Computed values

a Si vacancy near the interface of SiO2 on relaxed Si0.25Ge0.75(001), 8.0 Å into the Si0.25Ge0.75 from interface 1, at a site bonded to 3 Ge + 1 Si by HSE (remark: one site in one model; one charge is only metastable; includes a wider rearrangement of the stack; not converged with the cell's size; this method missed its lab check) => defect level above the Si0.25Ge0.75 VBM for a change of charge from -3 to -4 with atoms frozen in the initial-state geometry 1.32 eV, lattice relaxation energy following the vertical -3 → -4 transition 0.18 eV, defect level above the Si0.25Ge0.75 VBM for a change of charge from -4 to -3 with atoms frozen in the initial-state geometry 1.04 eV, lattice relaxation energy following the vertical -4 → -3 transition 0.10 eV, ΔQ (-3/-4) 2.6 amu^½ Å